DFT results

We ran PBEsol on Ge1 Mg2 Te4 (space group I-42m) and found that its minimum optical phonon frequency ω_min at the Γ point (imaginary modes negative) is 42.85 cm^-1. When FeCo5Mg2 (space group I4/mmm) is calculated with MACE-MPA-0 (machine-learned potential), the minimum optical phonon frequency ω_min at the Γ point (imaginary modes negative) is 106.0 cm^-1. When half-Heusler TiNiPb is calculated with LDA, the minimum optical phonon frequency ω_min at the Γ point (imaginary modes negative) is 205.7 cm^-1. We ran SevenNet-0 (machine-learned potential) on Fe3 Mo1 Nb2 (space group R-3m) and found that its minimum optical phonon frequency ω_min at the Γ point (imaginary modes negative) is 86.41 cm^-1.